[DFT (PBEsol)] α-cristobalite SiO2(101) with 4.9 single silanols per nm², band of the O-H stretch of OH bonded to Si (one mode per cell) at the reacting site after the step O-SiMe3* + SiH2Cl2 → O-SiH2Cl* + SiMe3Cl (earlier: SiMe3(NMe2) binds at O-H and loses NMe2 as HNMe2), 1.6 nm² cell (remark: not checked against measurements; the product may have lower forms; rough, from few k-points): infrared intensity (per cell, summed over both in-plane directions) = 51 km/mol